hexagonal AlSF [No. 187] was studied in DD-r2SCANH, where its excess of the least direct gap over the band gap by DD-r2SCANH equals 0.00 eV.
Within DD-r2SCANH with spin-orbit coupling, tetragonal ordered Rb0.5K0.5Si [No. 112] is found to have an excess of the least direct gap over the band gap by DD-r2SCANH of 0.06 eV.
Hg2CdZnS4 [P2] was studied in DD-r2SCANH with spin-orbit coupling, where its excess of the least direct gap over the band gap by DD-r2SCANH equals 0.00 eV.
cubic ordered Mg0.75Zn0.25S [No. 215] was studied in DD-r2SCANH with spin-orbit coupling, where its excess of the least direct gap over the band gap by DD-r2SCANH equals 0.00 eV.
CuCdGaS3 [Cm] was studied in DD-r2SCANH with spin-orbit coupling, where its excess of the least direct gap over the band gap by DD-r2SCANH equals 0.00 eV.
tetragonal Al2BiAs [No. 122] was studied in DD-r2SCANH with spin-orbit coupling, where its excess of the least direct gap over the band gap by DD-r2SCANH equals 0.00 eV.
tetragonal Mg7Zn5O12 [No. 123] was studied in DD-r2SCANH with spin-orbit coupling, where its excess of the least direct gap over the band gap by DD-r2SCANH equals 1.10 eV.
orthorhombic CsDyZnSe3 [No. 63] was studied in DD-r2SCANH (remark: 4f levels left out), where its excess of the least direct gap over the band gap by DD-r2SCANH equals 0.09 eV.